DFT results

| Compound | Case | Theory | Remark | Centroid of the W d resonance in the conduction band with respect to the VBM [eV] | Lower edge of the resonant W d level in the CB with respect to the VBM [eV] | top of the W-derived d level resonant in the conduction band, referenced to Ev [eV] | Fractional occupation of the W d level in the conduction band [%] | W character of the W d level in the conduction band [%] |
|---|---|---|---|---|---|---|---|---|
| cubic SrTiO3 (Pm-3m) with W on 12.5% of the Ti sites (2.1×10²¹ cm⁻³) | periodic array of neutral dopants, at the undoped r2SCAN lattice, no spin-orbit coupling | DFT (r2SCAN) | not checked against measurements | 3.10 | 2.69 | 3.52 | 22 | 38 |